When a free-standing HfO$_2$ slab (parent phase: non-polar orthorhombic Pbcn, orientation: (110), cation layers: 6) (hkl relative to a 4.9 Å × 5.7 Å × 5.2 Å cell, unpassivated) is calculated with one-shot HSE06 on r²SCAN+rVV10 orbitals and geometries (remark: this method missed its lab check; the k-mesh can miss a band edge), the ionisation energy (from the bulk band edge, mean of both faces) is 7.79 eV.
We ran one-shot HSE06 on r²SCAN+rVV10 orbitals and geometries on a free-standing (111) film of 5 cation layers cut from polar orthorhombic (Pca21) Hf0.5Zr0.5O2 (polar axis c, Hf and Zr in alternate planes, with 1 H2O taken up on each face per 45 Å² cell) (remark: this method missed its lab check; sensitive to the arrangement of H; the k-mesh can miss a band edge) and found that its ionisation energy (from the bulk band edge, polarization's positive face) is 7.16 eV and its ionisation energy (from the bulk band edge, polarization's negative face) is 8.90 eV.